Computed values

Compound  Symmetry  Case  Functional  Remark  Result
gaseous AlCl(PH3)  -  name: chloro(phosphine)aluminium  ωB97M-V//ωB97X-D3(BJ)  -  spin degeneracy of the electronic ground state 1
nitrogen vacancy near the SiO2/GaN(1-100) interface  -  depth 6.2 Å in GaN from interface 2, 4 Ga nearest neighbours  HSE06  one site in one model  net spin magnetic moment in charge state 0 1 Bohr magnetons; shortest distance between Ga atoms on opposite sides of the vacancy, charge state 0 2.93 angstrom; maximum Hirshfeld spin moment on a single atom (Ga), charge state 0 0.18 Bohr magnetons
beta-gallium oxide  C2/m, monoclinic  interstitial Mn atom  DD-RSH-CAM  a lower state may be missing; the carriers may be the host's own; a charge may not be stable; a further charge may be stable; this method missed its lab check  highest stable charge state 6 e
WSi2  I4/mmm  C11b structure, in compression along [100], other stresses relaxed  r2SCAN  past the first instability in r2SCAN  true compressive stress at 12% compression 52.3 GPa; true compressive stress at 14% compression 57.4 GPa; true compressive stress at 14.5% compression 57.3 GPa